Calculations on a 2D slab of MgSnSi2O6 (parallel bilayer, Sn-on-Mg stacking) with DFT-r2SCAN (remark: doubtful) yield an EA of 0.56 eV. Calculations on a 2D slab of ordered In0.5Ga0.5Se with HSE06+D3(BJ) (remark: doubtful) yield an EA of 3.86 eV. Calculations on a 2D slab of Ca2In2S5 with TASK yield an EA of 3.83 eV. With rev-vdW-DF2, we obtain for a 2D slab of GaSe (bilayer, 0° twist, Se atop Se) an EA of 4.40 eV. Calculations on a 2D slab of PbZnSeTe (2L, θ = 180°, Se atop Te) with HSE06+D3 (remark: doubtful) yield an EA of 4.21 eV. With TPSS, we obtain for a 2D slab of PbAt2 (parallel bilayer, At-on-Pb stacking) an EA of 3.82 eV. Calculations on a sheet of CrSCl (two layers, parallel, Cl over Cr) with TM (remark: doubtful) yield an EA of 5.51 eV. Calculations on a sheet of Ga2TeSe (two layers, parallel, Se over a hollow) with PBEsol+D3(BJ) (remark: doubtful) yield an EA of 3.84 eV. With MS1, we obtain for a sheet of SiS2 (two layers, parallel, S over S) an EA of 4.72 eV. With v2-sregTM, we obtain for a 2D slab of Te2As2S an EA of 3.91 eV. With r2SCAN+rVV10, we obtain for a 2D slab of ordered InSe0.5S0.5 (2L, θ = 180°, S atop Se) (remark: doubtful) an EA of 4.31 eV. Calculations on a 2D slab of SnAt2 with rVV10 yield an EA of 4.08 eV. With TASK, we obtain for a 2D slab of Pb2Bi2S5 an EA of 4.58 eV. Calculations on a 2D slab of NiO2 with HSE06+D3 yield an EA of 6.72 eV. With mTASK, we obtain for a 2D slab of Te2Se (bilayer, one layer rotated by 180°, Te directly above Te) (remark: doubtful) an EA of 4.94 eV. Calculations on a sheet of Sb2S2Te (two layers, turned 180°, S over S) with DFT-PBEsol yield an EA of 4.76 eV. Calculations on a sheet of ZnSnO3 with HSE12s (remark: doubtful) yield an EA of 5.96 eV. Calculations on a sheet of SnGeTe2 with rev-vdW-DF2 (remark: doubtful) yield an EA of 4.60 eV. With HSE06+D3, we obtain for a 2D slab of Sb2SSe2 an EA of 4.74 eV. With rVV10, we obtain for a sheet of GaAlSeS (two layers, turned 180°, Se over S) (remark: doubtful) an EA of 3.58 eV. With rev-vdW-DF2, we obtain for a 2D slab of HfSSe (parallel bilayer, Se-on-Hf stacking) (remark: doubtful) an EA of 5.21 eV. Calculations on a 2D slab of NbS2H (bilayer, one layer rotated by 180°, S directly above S) with r2SCAN+rVV10 yield an EA of 4.32 eV. With DFT-r2SCAN, we obtain for a 2D slab of Sc2Se3 (two stacked monolayers, same orientation, selenium above deeper-lying selenium) an EA of 4.89 eV. Calculations on a 2D slab of LuOBr (bilayer, 0° twist, Br atop Br) with r2SCAN+D3(BJ) yield an EA of 3.22 eV.